Crystal  Case  Functional  Remark  Result
β-Si3N4(0001) with NH2 and NH coverages of 6.0 and 6.0 nm⁻²  band of the twist of CH2 bonded to two C (mixed with the twist of CH2 bonded to C and Si; one mode per cell) at the reacting site after the step N-H* + Si(nPr)(OMe)3 → N-Si(nPr)(OMe)2* + MeOH, 1.5 nm² cell  rev-vdW-DF2  not checked against measurements; the product may have lower forms  IR band intensity per simulation cell (electric field along the surface normal) 0.1 km/mol
OH/H-terminated AlN(10-10) (one OH on each surface Al, one H on each surface N)  band of the N-H stretch of weakly hydrogen-bonded NH bonded to three Al (2 modes per cell) at the reacting site before the step O-H* + MoO2Cl2 → O-MoO2Cl* + HCl, 0.9 nm² cell  DFT-PBEsol  not checked against measurements  IR band intensity per simulation cell (electric field along the surface normal) 42 km/mol
α-cristobalite SiO2(101) surface with 4.9 single silanol groups per nm²  band of the antisymmetric Si-Cl stretch of Cl bonded to Si (2 modes per cell) at the reacting site after the step O-SiMe3* + SiCl4 → O-SiCl3* + SiMe3Cl (earlier: SiMe3(NMe2) binds at O-H and loses NMe2 as HNMe2), 1.6 nm² cell  DFT-PBEsol  not checked against measurements; the product may have lower forms; rough, from few k-points  absolute IR intensity A per cell (E ∥ surface, both directions summed) 390 km/mol
pristine Mo(110) slab  band of the symmetric Mo-F stretch of F bonded to three Mo (one mode per cell) at the reacting site before the step F* + BF2* → BF3 (earlier: BF3 dissociates at its bond to F), 1.1 nm² cell  DFT-PBEsol  not checked against measurements  IR band intensity per simulation cell (electric field along the surface normal) 2.0 km/mol
pristine Ir(111) slab  band of the antisymmetric C-H stretch of CH3 bonded to N (the highest in wavenumber of 3 such; one mode per cell) at the reacting site after the step Hf(NMe2)4 → Hf(NMe2)3* + NMe2*, 1.0 nm² cell  rev-vdW-DF2  not checked against measurements; the product may have lower forms  IR band intensity per simulation cell (electric field along the surface normal) 0.3 km/mol
pristine Co(0001) slab  band of the Mo-Cl stretch of Cl bonded to Mo (one mode per cell) at the reacting site after the step MoO2Cl2 → MoO2Cl* + Cl*, 0.8 nm² cell  r²SCAN+rVV10  not checked against measurements; the product may have lower forms  IR band intensity per simulation cell (electric field along the surface normal) 30 km/mol
pristine Ru(0001) slab  band of the bend of CH bonded to two C and Ru (mixed with the C-C stretch of CH bonded to two C and Ru; the highest in wavenumber of 7 such; 2 modes per cell) at the reacting site after the step RuCp2 → Ru(C5H5)* + C5H5*, 1.0 nm² cell  rev-vdW-DF2  not checked against measurements; the product may have lower forms  IR band intensity per simulation cell (electric field along the surface normal) 0.0 km/mol
pristine Rh(111) slab  band of the C-H stretch of CH3 bonded to C (the lower in wavenumber of 2 such; one mode per cell) at the reacting site before the step Et* + H* → C2H6 (earlier: C2H6 dissociates at a bond to H), 1.0 nm² cell  r²SCAN+rVV10  not checked against measurements  IR band intensity per simulation cell (electric field along the surface normal) 16 km/mol
a-InGaZnO4 (6.9 OH/nm²)  band of the Si-H stretch of SiH2 bonded to N and O (the lower in wavenumber of 2 such; one mode per cell) at the reacting site before the step O-SiH2(NHtBu)* + H2O → O-SiH2(OH)* + tBuNH2 (earlier: SiH2(NHtBu)2 binds at O-H and loses NHtBu as tBuNH2), 1.2 nm² cell  DFT-PBEsol  not checked against measurements; one small patch, and a learned potential made the glass; rough, from few k-points  absolute IR intensity A per cell (E ∥ surface, both directions summed) 21 km/mol
otherwise clean Si(001)-2×1  band of the symmetric Ge-Si stretch of SiH2 bonded to two Ge (one mode per cell) at the reacting site before the step SiH2* → SiH* + H* (bridging neighbouring atoms of two dimers in one row (Ge and Ge)), 2.4 nm² cell  DFT-PBEsol  not checked against measurements; less sure, as it couples to atoms that were held  IR band intensity per simulation cell (electric field along the surface normal) 0.2 km/mol
OH-terminated α-Al2O3(0001) with 15.3 bridging OH nm⁻²  band of the O-H stretch of weakly hydrogen-bonded OH bonded to two Al (the lower in wavenumber of 2 such; one mode per cell) at the reacting site before the step O-SiMe3* + TiCl4 → O-TiCl3* + SiMe3Cl (earlier: SiMe3(NMe2) binds at O-H and loses NMe2 as HNMe2), 1.4 nm² cell  rev-vdW-DF2  not checked against measurements  IR band intensity per simulation cell (electric field along the surface normal) 4.8 km/mol
Ge(100)-(2×1):H,SH (one of each per dimer, SH at the same end of every dimer in a row)  band of the Ge-S stretch of SH bonded to Ge (2 modes per cell) at the reacting site before the step S-H* + SiMe3(NMe2) → S-SiMe3* + HNMe2, 1.3 nm² cell  rev-vdW-DF2  not checked against measurements  IR band intensity per simulation cell (electric field along the surface normal) 9.1 km/mol
NH2/H-terminated GaN(10-10) (one NH2 on each surface Ga, one H on each surface N)  band of the symmetric N-H stretch of weakly hydrogen-bonded NH2 bonded to Ga (2 modes per cell) at the reacting site before the step N-H* + SiMe3(NMe2) → N-SiMe3* + HNMe2, 1.0 nm² cell  rev-vdW-DF2  not checked against measurements  IR band intensity per simulation cell (electric field along the surface normal) 0.0 km/mol
hydroxyl-terminated monoclinic HfO2(-111) with 2.3 terminal and 2.3 bridged OH per nm²  band of the antisymmetric Si-C stretch of CH3 bonded to Si (mixed with the rock of CH3 bonded to Si; 2 modes per cell) at the reacting site after the step O-H* + SiMe3(NMe2) → O-SiMe3* + HNMe2, 1.3 nm² cell  r²SCAN+rVV10  not checked against measurements; the product may have lower forms  IR band intensity per simulation cell (electric field along the surface normal) 0.4 km/mol
4H-SiC(0001) with 1 ML of OH atop the surface Si atoms  band of the torsion of OH bonded to Si (one mode per cell) at the reacting site after the step O-H* + Hf(NMe2)4 → O-Hf(NMe2)3* + HNMe2, 1.0 nm² cell  rev-vdW-DF2  not checked against measurements; an idealized termination; the product may have lower forms  IR band intensity per simulation cell (electric field along the surface normal) 20 km/mol
clean (-111) facet of m-ZrO2  band of the C-H stretch of CH3 bonded to N (the higher in wavenumber of 2 such; one mode per cell) at the reacting site after the step SiMe3(NMe2) → SiMe3* + NMe2*, 1.3 nm² cell  r²SCAN+rVV10  not checked against measurements; the product may have lower forms  IR band intensity per simulation cell (electric field along the surface normal) 21 km/mol